compound  space group  functional  remark  formation energy per atom [eV/atom]
Ga7Bi3As2Sb2  No. 160  PET-MAD-S 1.6 (machine-learned potential)  -  -0.16
TaNbW6S12Se4  No. 44  rVV10  -  -0.83
Sc2GeSe  P3m1  MACE-MPA-0 (machine-learned potential)  -  -1.16
TaNb2VN4  Pmm2  AM05  doubtful: it includes the strain energy of another functional's geometry  -1.23
Cs4MgAs2  No. 166  mBEEF  -  -0.51
C6H2Cl4  No. 14  DFT-LDA  -  -0.14
Pt2B  No. 58  mBEEF  doubtful: it includes the strain energy of another functional's geometry  -0.23
LiNa2F6  No. 150  r²SCAN  -  -1.72
Sc4ZnCdGa2  No. 123  r2SCAN-L  doubtful: it includes the strain energy of another functional's geometry  -0.48
SbSeBr  No. 156  RPA@r2SCAN  -  -0.46
Mn2GeBr6  No. 163  r2SCAN+rVV10  -  -1.21
MgAl2SnO6  No. 164  MACE-MPA-0+D3(BJ) (machine-learned potential)  -  -2.64
Ni3CuAl2  No. 156  DFT-LDA  -  -0.20
CrRhPtPd  P4mm  HSE  -  -0.25
Ti4PtNiAl6  Imm2  optB88-vdW  doubtful: it includes the strain energy of another functional's geometry  -0.55
MoIrSi  No. 189  WC  doubtful: it includes the strain energy of another functional's geometry  -0.48
SbTeSe4  No. 15  OFR2  doubtful: it includes the strain energy of another functional's geometry  -0.09
BaZrN2  No. 166  r²SCAN  -  -1.35
Ti8NiZn3  P4/mmm  HSE  doubtful: it includes the strain energy of another functional's geometry  -0.19
RuRh3Co2  No. 156  r²SCAN  -  0.07
Ba3La6CoIr2  No. 162  HSE  -  -0.30
Mg2Hf2Nb  I4/mmm  SCAN  doubtful: it includes the strain energy of another functional's geometry  0.09
Y3TiSn2N2  No. 156  HSE  -  -1.15
BaAg2SnSe3Te  No. 1  vdW-DF2  doubtful: it includes the strain energy of another functional's geometry  -0.68
SrAu3Ga  No. 107  WC  -  -0.51
Ba2GeO4  No. 139  r²SCAN  -  -2.61
La2Fe2SiGe3  No. 2  PET-OMat-S (machine-learned potential)  -  -0.55
Ta2WSi2C5  No. 156  PET-OMat-S (machine-learned potential)  -  0.12
MnRuFeAl  F-43m  RPA@PBEsol  not the ground state; doubtful: it includes the strain energy of another functional's geometry  -0.27
La2C2N4ClF  Pm  HSE  -  -1.56
LuZrBi  P4/nmm  PET-OMat-S (machine-learned potential)  -  -0.46
C2N2Te3  Pnma  DFT-LDA  doubtful: it includes the strain energy of another functional's geometry  0.59